Calculated properties

r2SCAN+rVV10 gives Na substituting for Ni (14-fold site) in Ti3Ni4 (space group R-3) (1 in 16) a substitution energy of 2.8 eV.

r²SCAN predicts that a substitutional W impurity at the Ta site (W<sub>Ta</sub>) in TaCrGaC (space group P-6m2, #187) (1 of 8 replaced) has a density of states within about 0.4 eV of the Fermi level of 0.413 states/eV per atom, a spin polarisation near the Fermi level of 27.69 %, a net spin moment of the cell of 15.86 μB and a largest spin moment on one atom of 2.164 μB.

HSE06 gives a (11-20) slab of ordered Cs<sub>0.25</sub>Rb<sub>0.75</sub>Au (space group R-3m, #166) (film thickness 11.5 Å) a mean distance to the nearest neighbour of 3.590 Å, a distance between the film's outermost nuclei of 9.348 Å and a shortest distance between two atoms of 3.544 Å.

HSE06 gives a (010) slab of ScZrZn<sub>2</sub> (≈14-Å-thick layer, film plane {110} in the underlying cubic frame) a work function of 4.1 eV.

r²SCAN predicts that the (100) surface of NbRu3 (space group I4/mmm) (7.7 Å film) has a work function of 4.4 eV.

MACE-MPA-0 (machine-learned potential) gives CrMo<sub>2</sub>WPt<sub>4</sub>Pd<sub>4</sub> (space group Pmm2, #25) a volume of 15 Å³ per atom.

PET-MAD-S 1.6+D3(BJ) (machine-learned potential) gives a (010) slab of Y<sub>2</sub>ScAlN<sub>4</sub> (space group C2/m, #12) (film thickness 8.1 Å) a surface energy of 2.6 J/m².

HSE06+D3(BJ) predicts that a sheet of ThSe2Cl2 (space group C2/m) (1 layer) has an electron affinity of 3.6 eV.

PBEsol gives neutral H in an interstitial position (H<sub>i</sub>) in Y<sub>2</sub>GaSi<sub>2</sub> (space group P4/mbm, #127) (pure-element reservoirs, 30-atom supercell) a formation energy of 0.1 eV.

r²SCAN predicts that Li4NbSnF12 (space group C2/m) has an energy of mixing from Li2SnF6 and Li2NbF6 in the P-31m structure of 1.476 meV/atom.

PBEsol predicts that TiGeN<sub>2</sub>O (space group Cc, #9) has a lowest optical phonon at the zone centre (negative if imaginary) of 129.2 cm⁻¹.

HSE06 gives a neutral F vacancy (site 1 of 3) in a sheet of In3SeF7 (33-atom cell) a theoretical widest gap near the Fermi level of 3.748 eV and a largest spin moment on one atom of 0.110 μB.